{"compound": "SnTaVS6", "space_group": "No. 162", "method": "HSE12s", "remark": "not the ground state", "computed band gap [eV]": 0.0}